| compound | space group | case | method | remark | formation energy per atom [eV per atom] | experiment |
|---|---|---|---|---|---|---|
| ordered MnTe$_{0.75}$Se$_{0.25}$ | Pm$\bar{3}$m, cubic | - | DFT (PBE) | not the ground state | -0.09 | - |
| Bi$_2$P$_2$Te$_3$ | R$\bar{3}$m, rhombohedral | - | DFT (PBEsol) | - | 0.12 | - |
| 8H-ZnS | - | initial space group P63mc, form 1 | PBE+D3(BJ) | doubtful: it includes the strain energy of another functional's geometry | -0.88 | ZnS (phase not stated): formation enthalpy -202.9 kJ/mol (298.16 K) |
| Sn2GePb | P3m1 | - | DFT (PBEsol) | - | 0.17 | - |
| ordered Al$_{0.125}$Ga$_{0.875}$P | P$\bar{6}$m2, hexagonal | - | PBE+D3(BJ) | - | 0.09 | - |
| intermetallic Ca$_4$Cu$_2$PbBi | R$\bar{3}$m, rhombohedral | - | DFT (PBE) | - | -0.40 | - |
| intermetallic Co$_2$Rh | P$\bar{3}$m1, trigonal | - | PET-OMat-S (machine-learned potential) | - | 0.07 | - |
| BiAlPAs | P3m1, trigonal | - | PBE+D3(BJ) | doubtful: it includes the strain energy of another functional's geometry | -0.04 | - |
| PbVSe3 | Pm-3m | - | DFT (PBEsol) | not the ground state | -0.28 | - |
| intermetallic MnAu$_2$ | I4/mmm, tetragonal | - | DFT (PBE) | doubtful: it includes the strain energy of another functional's geometry | -0.13 | - |
| HfSnS$_4$ (hafnium tin sulfide) | P2/m, monoclinic | - | DFT-LDA | doubtful: it includes the strain energy of another functional's geometry | -1.04 | - |
| cubic In$_2$O$_3$ | - | - | MACE-MPA-0 (machine-learned potential) | - | -1.75 | formation enthalpy -930.9 kJ/mol (298 K) |
| alpha-quartz GeO$_2$ | - | - | DFT (PBEsol) | - | -1.66 | formation enthalpy -551 kJ/mol (hexagonal, 298 K) |
| Ta$_2$NbP$_3$ (tantalum niobium phosphide) | P$\bar{6}$, hexagonal | - | revPBE | - | -0.40 | - |
| HfSnSe$_4$ (hafnium tin selenide) | Cmmm, orthorhombic | - | DFT (PBEsol) | - | -0.61 | - |
| Cs$_3$GaP$_2$ (cesium gallium phosphide) | C2/c, monoclinic | - | DFT (PBE) | - | -0.40 | - |
| Na₂PdI₆ | I4/mmm, #139 | - | DFT (PBE) | - | -0.66 | - |
| Ba2BiTaO6 | C2/m | - | MACE-MPA-0 (machine-learned potential) | - | -2.70 | - |
| NbSiGeC | R3m | - | LAK | doubtful: it includes the strain energy of another functional's geometry | 0.32 | - |
| ordered Hf$_{0.5}$Zr$_{0.5}$O$_2$ | Cmmm, orthorhombic | - | SCAN | doubtful: it includes the strain energy of another functional's geometry | -3.83 | - |
| Na$_4$PtPdF$_{12}$ (sodium platinum palladium fluoride) | R$\bar{3}$m, rhombohedral | - | SCAN | doubtful: it includes the strain energy of another functional's geometry | -2.20 | - |
| intermetallic SrTl | Pm$\bar{3}$m, cubic | - | WC | - | -0.56 | - |
| ordered LiFeP$_{0.5}$As$_{0.5}$ | P4mm, tetragonal | ferromagnetic configuration | DFT (PBE) | - | -0.56 | - |
| InGa4P5 | R3m | - | DFT (PBE) | - | -0.37 | - |